PbS (space group #63) was studied in HSE06, where its calculated band gap equals 1.62 eV. Experimentally, PbS (phase not stated) has a band gap of 0.41 eV (direct, bulk).
Ta₅Au (space group #12) was studied in r²SCAN, where its calculated band gap equals 0.00 eV.